DFT results

Formula  System  Method  Remark  Result
m-hafnium oxide  Mg atom occupying a Hf lattice site next to a Sn atom occupying a Hf lattice site (Mg_{Hf}–Sn_{Hf}), in the q = 0 charge state  r²SCAN  -  QTAIM charge of a single O atom 1.2 Å away from the defect centre -1.34 e; QTAIM charge of a single O atom 1.8 Å away from the defect centre -0.74 e; QTAIM charge of a single O atom 2.4 Å away from the defect centre -1.30 e; QTAIM charge of a single O atom 2.7 Å away from the defect centre -1.38 e; QTAIM charge of a single O atom 2.8 Å away from the defect centre -1.34 e; Bader charge on a single O atom at 3.0 Å from the defect centre, the lower of 2 distinct values there -1.37 e
SiH2Cl2* decomposition to SiH2Cl* + Cl* over Ni/Si-terminated NiSi(111) with 2.6 atoms/nm² of predeposited silicon  lateral cell area: 1.16 nm²  rev-vdW-DF2  this method missed its lab check on clean surfaces' barriers; the clean surface's value is doubtful  difference in gas-referenced transition-state energy between the covered and clean surfaces (covered − clean) 0.61 eV
rutile TiO2 with 2 Ti replaced by Y and 2 O by F in a supercell of 8 formula units  lowest-energy configuration found, relaxed to zero stress, space group P1, parent rutile axes with a ≤ b  GGA-PBEsol  the same calculation in PBEsol on the r2SCAN+rVV10 structure missed its lab check; the rutile cell is partly reconstructed  electronic contribution to the permittivity along a 4.96; ε_∞ (E ∥ b) 4.77; optical permittivity ε_∞ along c 5.58
surface step CH2CHO* + O* → CH2CO* + OH* on the (110) face of molybdenum  -  r2SCAN+rVV10//rev-vdW-DF2  not checked against measurements  ΔE_rxn (species adsorbed separately) 0.85 eV